DFT results

Q: What does PBEsol give for trigonal Zn2CdMgTe4 (space group P3m1)?
A: The C13 is 27.45 GPa, the C33 is 81.62 GPa, the C44 is 13.30 GPa, the Poisson's ratio from the Hill-averaged bulk and shear moduli is 0.331, the longitudinal sound velocity v_l (polycrystalline) is 3.518 km s⁻¹ and the polycrystalline transverse sound velocity is 1.770 km s⁻¹.

Task: estimate the PBEsol result for Pt3Ni2In (space group P4/mmm).
Answer: C13 208.5 GPa, C33 232.6 GPa, C44 89.84 GPa, highest spin magnetic moment among all atomic sites 0.616 Bohr magnetons, Poisson's ratio from the Hill-averaged bulk and shear moduli 0.393 and longitudinal sound velocity v_l (polycrystalline) 4.233 km s⁻¹

Q: What does PBEsol give for tetragonal AgPtMg2 (space group P4/mmm)?
A: The C13 is 87.87 GPa, the C33 is 98.08 GPa, the C44 is 67.09 GPa, the Poisson's ratio from the Hill-averaged bulk and shear moduli is 0.347, the longitudinal sound velocity v_l (polycrystalline) is 3.921 km s⁻¹ and the polycrystalline transverse sound velocity is 1.899 km s⁻¹.

Task: estimate the vdW-DF-cx result for trigonal BiTeF (space group P3m1).
Answer: C13 30.48 GPa, C33 30.23 GPa, C44 16.85 GPa and Poisson's ratio from the Hill-averaged bulk and shear moduli 0.310

Q: What does PBEsol give for tetragonal SnCu2Ni (space group P4/mmm)?
A: The C13 is 118.7 GPa, the C33 is 206.8 GPa, the C44 is 65.96 GPa, the Poisson's ratio from the Hill-averaged bulk and shear moduli is 0.341, the longitudinal sound velocity v_l (polycrystalline) is 4.849 km s⁻¹ and the polycrystalline transverse sound velocity is 2.384 km s⁻¹.

Task: estimate the PBEsol result for tetragonal Ga2SiSe (space group I-42d).
Answer: C13 44.88 GPa, C33 96.26 GPa, C44 43.23 GPa, Poisson's ratio from the Hill-averaged bulk and shear moduli 0.266, longitudinal sound velocity v_l (polycrystalline) 4.916 km s⁻¹ and polycrystalline transverse sound velocity 2.777 km s⁻¹

Task: estimate the PBEsol result for tetragonal PtNb (space group P4/mmm).
Answer: C13 186.5 GPa, C33 435.7 GPa, C44 168.8 GPa, Poisson's ratio from the Hill-averaged bulk and shear moduli 0.286, longitudinal sound velocity v_l (polycrystalline) 5.326 km s⁻¹ and polycrystalline transverse sound velocity 2.915 km s⁻¹

Task: estimate the PBEsol result for trigonal MgSr2Te3 (space group P-3m1).
Answer: C13 28.02 GPa, C33 65.72 GPa, C44 27.51 GPa, Poisson's ratio from the Hill-averaged bulk and shear moduli 0.270, longitudinal sound velocity v_l (polycrystalline) 3.708 km s⁻¹ and polycrystalline transverse sound velocity 2.082 km s⁻¹

Q: What does PBEsol give for Cs2CaI4 (space group I4/mmm)?
A: The C13 is 6.11 GPa, the C33 is 25.01 GPa, the C44 is 2.53 GPa, the Poisson's ratio from the Hill-averaged bulk and shear moduli is 0.321, the longitudinal sound velocity v_l (polycrystalline) is 2.223 km s⁻¹ and the polycrystalline transverse sound velocity is 1.141 km s⁻¹.

Q: What does PBEsol give for rhombohedral AuRbH2 (space group R-3m)?
A: The C13 is 8.50 GPa, the C33 is 13.72 GPa, the C44 is 2.48 GPa, the Poisson's ratio from the Hill-averaged bulk and shear moduli is 0.380, the longitudinal sound velocity v_l (polycrystalline) is 1.714 km s⁻¹ and the polycrystalline transverse sound velocity is 0.755 km s⁻¹.

Q: What does PBEsol give for tetragonal Ga2SrS4 (space group I422)?
A: The C13 is 18.96 GPa, the C33 is 116.7 GPa, the C44 is 23.03 GPa, the Poisson's ratio from the Hill-averaged bulk and shear moduli is 0.243, the longitudinal sound velocity v_l (polycrystalline) is 4.381 km s⁻¹ and the polycrystalline transverse sound velocity is 2.554 km s⁻¹.

Task: estimate the r²SCAN result for ε-Mn.
Answer: C13 183.1 GPa, C33 554.6 GPa, C44 107.8 GPa, Poisson's ratio from the Hill-averaged bulk and shear moduli 0.343, longitudinal sound velocity v_l (polycrystalline) 7.209 km s⁻¹ and polycrystalline transverse sound velocity 3.525 km s⁻¹
In experiments on Mn (A12, I-43m), the longitudinal speed of sound is 5560 m/s. In experiments on Mn (complex cubic, I-43m), the transverse speed of sound is 3332 m/s (polycrystal). In experiments on Mn (α, complex cubic, I-43m), the Poisson's ratio is 0.24.

Q: What does HSE06 give for tetragonal CoPtNi2 (space group P4/mmm) (remark: doubtful: the cell isn't fully relaxed)?
A: The C13 is 119.2 GPa, the C33 is 245.5 GPa, the C44 is 104.4 GPa, the highest spin magnetic moment among all atomic sites is 2.513 Bohr magnetons, the Poisson's ratio from the Hill-averaged bulk and shear moduli is 0.300 and the longitudinal sound velocity v_l (polycrystalline) is 4.821 km s⁻¹.

Q: What does PBEsol give for tetragonal YLa2Ge (space group P4/mmm)?
A: The C13 is 41.88 GPa, the C33 is 92.01 GPa, the C44 is 44.65 GPa, the direction-averaged Drude plasma frequency is 4.013 eV, the intraband plasma frequency ω_p (E ∥ ab) is 3.972 eV and the Drude ħω_p (c-axis component) is 4.095 eV.

Q: What does PBEsol give for rhombohedral Al2PtBa (space group R3m)?
A: The C13 is 28.11 GPa, the C33 is 80.89 GPa, the C44 is 14.63 GPa, the direction-averaged Drude plasma frequency is 3.805 eV, the intraband plasma frequency ω_p (E ∥ ab) is 4.139 eV and the Drude ħω_p (c-axis component) is 3.029 eV.

Task: estimate the PBEsol result for rhombohedral InLu2S (space group R-3m).
Answer: C13 65.64 GPa, C33 125.8 GPa, C44 59.94 GPa, direction-averaged Drude plasma frequency 4.190 eV, intraband plasma frequency ω_p (E ∥ ab) 4.489 eV and Drude ħω_p (c-axis component) 3.518 eV